Calculated properties

LiRhTe4 (P21/c) by r²SCAN => mass density 6.90 g/cc, decomposition energy (negative if stable) 17 meV atom⁻¹, crystal binding energy relative to isolated atoms 3.21 eV/atom, density of states at the Fermi energy 0.12 per eV per atom
BNbRe$_{2}$ (Pnma) by r²SCAN => mass density 15.08 g/cc, crystal binding energy relative to isolated atoms 7.36 eV/atom, density of states at the Fermi energy 0.28 per eV per atom
CaF$_{4}$Zn (I4$_{1}$/a) by r²SCAN => mass density 3.97 g/cc, decomposition energy (negative if stable) 13 meV atom⁻¹, crystal binding energy relative to isolated atoms 4.58 eV/atom
HoIn$_{3}$ (Pm-3m) by r²SCAN => mass density 8.76 g/cc, decomposition energy (negative if stable) -80 meV atom⁻¹, density of states at the Fermi energy 0.47 per eV per atom